Task: estimate the LDA (VWN) result for MoReSe3Te (P3m1) (at 6 GPa).
Answer: DOS within ~0.2 eV of EF 0.590 states/eV per atom and largest local magnetic moment (spin contribution) 0.000 μB

Task: estimate the GGA-PBEsol result for HfZr2SiO8 (C2/m) (-3% uniaxial strain along [100], other dimensions held).
Answer: hole eff. mass (directional harmonic avg.) 2.877 m_e, E(ε) − E(0) 8.989 meV/atom and uniaxial normal stress (compression negative) -8.164 GPa

Task: estimate the GGA-PBE result for W2Cr (P-3m1).
Answer: lattice constant a 2.905 angstrom, unit cell dimension c 6.200 angstrom, theoretical density 15.38 g/cm³ and average nearest-neighbour interatomic distance 2.593 angstrom

Q: What does GGA-PBE give for BaGaGeH (P3m1) (+3% biaxial strain in the (11-20) plane) (remark: doubtful)?
A: The average nearest-neighbour interatomic distance is 2.185 angstrom, the shortest Ga–neighbor distance in the first coordination shell is 1.767 angstrom and the maximum first-shell bond length around gallium is 1.767 angstrom.